Q: What does r2SCAN meta-GGA give for tetragonal WNi2Ru (space group P4/mmm)?
A: The colour CIELAB (L*) is 84, the colour CIELAB (a*) is 2, the colour CIELAB (b*) is 3 and the colour CIELAB (C*) is 4.

Q: What does r2SCAN meta-GGA give for orthorhombic LaGa2Al4 (space group Cmmm)?
A: The colour CIELAB (L*) is 88, the colour CIELAB (a*) is -2, the colour CIELAB (b*) is 3 and the colour CIELAB (C*) is 4.

Q: What does r2SCAN meta-GGA give for cubic CaLaMgAl (space group F-43m)?
A: The colour CIELAB (L*) is 84, the colour CIELAB (a*) is -3, the colour CIELAB (b*) is -3 and the colour CIELAB (C*) is 4.

Q: What does r2SCAN meta-GGA give for RhPdGa2 (space group P4/mmm)?
A: The colour CIELAB (L*) is 74, the colour CIELAB (a*) is 3, the colour CIELAB (b*) is 3 and the colour CIELAB (C*) is 5.